DFT results

When a pair made of a fluorine-for-oxygen substitution and an yttrium-for-zirconium substitution in ZrHfO4 (space group Pc, No. 7) (polar orthorhombic phase, Hf and Zr in alternate (001) planes, charge -1, spin 1/2, on the O site with 1 Hf and 2 Zr at a mean 2.11 Å, about C1 symmetry, nucleus: Hf with 7 O at 2.06 to 2.23 Å, 3.39 Å from the atom with the most spin) is calculated with r2SCAN on HSE06 geometries (remark: this charge is never the stable one), the atomic spin population (Voronoi partitioning) is 0.023 electrons.
We ran DD-PBE0 on HSE06 geometries on a pair made of a sulfur-for-carbon substitution and a titanium-for-silicon substitution in 4H-SiC (4H polytype, charge 0, spin 1, on the quasi-cubic site of C and the quasi-cubic site of Si, about C3v symmetry, nucleus: Si with 4 C at 1.81 to 1.91 Å, 3.17 Å from the atom with the most spin, mean of 6 alike) and found that its atomic spin population (Voronoi partitioning) is 0.017 electrons.
We ran r2SCAN on HSE06 geometries on an osmium-for-gallium substitution in wurtzite GaN (charge +2, spin 1/2, about Cs symmetry, nucleus: Os with 4 N at 1.88 to 1.96 Å, part of the defect and with the most spin) and found that its atomic spin population (Voronoi partitioning) is 0.583 electrons.
When a pair made of a germanium-for-silicon substitution and a hafnium-for-silicon substitution in β-Si3N4 (charge -1, spin 1/2, about C1 symmetry, nucleus: Si with 4 N at 1.65 to 1.75 Å, 3.06 Å from the atom with the most spin) is calculated with HSE (remark: this charge is never the stable one), the atomic spin population (Voronoi partitioning) is 0.014 electrons, the s-projected spin magnetization within the atom's PAW sphere is 0.006 electrons, the N_p↑ − N_p↓ in the atom's PAW sphere is 0.008 electrons and the d-projected spin magnetization within the atom's PAW sphere is 0.001 electrons.
When a pair made of a niobium-for-zirconium substitution and a strontium-for-zirconium substitution in monoclinic ZrO2 (charge -2, spin 1/2, about C1 symmetry, nucleus: Zr with 7 O at 2.06 to 2.27 Å, 3.41 Å from the atom with the most spin) is calculated with HSE, the atomic spin population (Voronoi partitioning) is 0.007 electrons, the s-projected spin magnetization within the atom's PAW sphere is 0.002 electrons and the d-projected spin magnetization within the atom's PAW sphere is 0.005 electrons.
We ran HSE on a technetium-for-gallium substitution in zinc blende GaP (charge -1, spin 1/2, about C3v symmetry, nucleus: Ga with 4 P at 2.37 Å, 3.81 Å from the atom with the most spin, mean of 6 alike) and found that its atomic spin population (Voronoi partitioning) is 0.004 electrons, its s-projected spin magnetization within the atom's PAW sphere is 0.002 electrons and its N_p↑ − N_p↓ in the atom's PAW sphere is 0.002 electrons.
We ran PBEsol on HSE06 geometries on Al on Si's site next to Sn on Si's site in alpha-quartz SiO2 (space group P3221) (charge 0, spin 1/2, about C1 symmetry, nucleus: Si with 4 O at 1.61 to 1.62 Å, 3.68 Å from the atom with the most spin) (remark: HSE06, which gave the structure, may spread the hole too far) and found that its atomic spin population (Voronoi partitioning) is -0.001 electrons.
When a nickel-for-silicon substitution in zinc blende SiGe (an ordered alloy, charge -1, spin 1/2, about Cs symmetry, nucleus: Ge with 1 Ni at 2.35 Å and 3 Si at 2.39 to 2.44 Å, 2.35 Å from the atom with the most spin, mean of 2 alike) is calculated with r2SCAN on HSE06 geometries (remark: not the lowest state that a search found; not HSE06's ground state), the atomic spin population (Voronoi partitioning) is 0.081 electrons.
When cobalt at a substitutional site in cubic diamond (C) (charge -2, spin 3/2, about Td symmetry, nucleus: C with 4 C at 1.54 to 1.56 Å, 2.95 Å from the atom with the most spin, mean of 12 alike) is calculated with r2SCAN on HSE06 geometries, the atomic spin population (Voronoi partitioning) is 0.011 electrons.
We ran DD-PBE0 on HSE06 geometries on a silver interstitial in monoclinic HfO2 (charge +2, spin 1/2, about Ci symmetry, nucleus: Hf with 7 O at 2.04 to 2.22 Å, 2.99 Å from the atom with the most spin, mean of 2 alike) and found that its atomic spin population (Voronoi partitioning) is -0.006 electrons.
When a pair made of a fluorine-for-oxygen substitution and a zinc-for-tin substitution in rutile SnO2 (charge 0, spin 1/2, about Cs symmetry, nucleus: F with 2 Sn at 2.11 to 2.12 Å, part of the defect, 3.33 Å from the atom with the most spin) is calculated with HSE, the atomic spin population (Voronoi partitioning) is -0.001 electrons.
When an aluminum-for-silicon substitution in zircon (ZrSiO4) (charge +1, spin 1, about C2 symmetry, nucleus: Si with 4 O at 1.62 to 1.63 Å, 3.28 Å from the atom with the most spin, mean of 2 alike) is calculated with PBEsol on HSE06 geometries (remark: a lower, rearranged state exists; not a gapped ground state in this method), the atomic spin population (Voronoi partitioning) is -0.001 electrons.
We ran r2SCAN on HSE06 geometries on Hf on La's site next to interstitial O in hexagonal La2O3 (space group P-3m1) (charge 0, spin 1/2, about Cs symmetry, nucleus: La with 7 O at 2.37 to 2.72 Å, 2.42 Å from the atom with the most spin) (remark: this charge is never the stable one) and found that its atomic spin population (Voronoi partitioning) is 0.016 electrons.
We ran r2SCAN on HSE06 geometries on a pair made of a calcium-for-yttrium substitution and a fluorine-for-oxygen substitution in bixbyite Y2O3 (charge -1, spin 1/2, on the Y site with 6 O at a mean 2.28 Å, about C1 symmetry, nucleus: Y with 6 O at 2.24 to 2.38 Å, 3.82 Å from the atom with the most spin) and found that its atomic spin population (Voronoi partitioning) is 0.134 electrons.
When a pair made of selenium at a substitutional site and selenium at a substitutional site in Si-I (charge +1, spin 1/2, about D3d symmetry, nucleus: Si with 4 Si at 2.35 to 2.37 Å, 3.74 Å from the atom with the most spin, mean of 12 alike) is calculated with PBEsol on HSE06 geometries (remark: probably depends on the cell's size; sensitive to the k-mesh), the atomic spin population (Voronoi partitioning) is 0.008 electrons.
We ran r2SCAN on HSE06 geometries on an osmium-for-gallium substitution in zinc blende GaAs (space group F-43m, No. 216) (charge 0, spin 1/2, about C3v symmetry, nucleus: Ga with 4 As at 2.45 to 2.46 Å, 4.09 Å from the atom with the most spin, mean of 3 alike) (remark: sensitive to the k-mesh) and found that its atomic spin population (Voronoi partitioning) is 0.037 electrons.
When a pair made of bismuth at a substitutional site and phosphorus at a substitutional site in alpha-Ge (at the measured lattice, charge +1, spin 1/2, about Cs symmetry, nucleus: Ge with 3 Ge at 2.42 to 2.44 Å and 1 Bi at 2.70 Å, 4.52 Å from the atom with the most spin, mean of 2 alike) is calculated with DD-PBE0 on HSE06 geometries (remark: this charge is never the stable one), the atomic spin population (Voronoi partitioning) is 0.080 electrons.
When a pair made of a hafnium-for-aluminum substitution and an aluminum vacancy in alpha-Al2O3 (space group R-3c, No. 167) (charge -3, spin 1/2, about C1 symmetry, nucleus: Al with 6 O at 1.81 to 2.00 Å, 3.42 Å from the atom with the most spin) is calculated with HSE, the atomic spin population (Voronoi partitioning) is 0.005 electrons, the s-projected spin magnetization within the atom's PAW sphere is 0.002 electrons, the N_p↑ − N_p↓ in the atom's PAW sphere is 0.002 electrons and the d-projected spin magnetization within the atom's PAW sphere is 0.001 electrons.
When Al on Si's site next to B on Si's site in Si2N2O (space group Cmc21) (charge 0, spin 1, about C1 symmetry, nucleus: Si with 1 O at 1.62 Å and 3 N at 1.70 to 1.77 Å, 1.77 Å from the atom with the most spin) is calculated with HSE, the atomic spin population (Voronoi partitioning) is 0.003 electrons, the s-projected spin magnetization within the atom's PAW sphere is -0.003 electrons, the N_p↑ − N_p↓ in the atom's PAW sphere is -0.008 electrons and the d-projected spin magnetization within the atom's PAW sphere is 0.005 electrons.
We ran r2SCAN on HSE06 geometries on Pd on Al's site in wurtzite AlN (space group P63mc) (charge +2, spin 1/2, about Cs symmetry, nucleus: Pd with 4 N at 1.96 to 2.00 Å, part of the defect and with the most spin) and found that its atomic spin population (Voronoi partitioning) is 0.354 electrons.
We ran PBEsol on HSE06 geometries on an antimony-for-hafnium substitution in hafnon (HfSiO4) (charge 0, spin 1/2, about D2d symmetry, nucleus: Si with 4 O at 1.62 to 1.63 Å, 3.63 Å from the atom with the most spin, mean of 4 alike) (remark: this charge is never the stable one) and found that its atomic spin population (Voronoi partitioning) is 0.005 electrons.
We ran DD-PBE0 on HSE06 geometries on a platinum-for-magnesium substitution in rock salt MgO (charge +1, spin 1/2, about D4h symmetry, nucleus: Pt with 6 O at 2.06 to 2.26 Å, part of the defect and with the most spin) and found that its atomic spin population (Voronoi partitioning) is 0.628 electrons.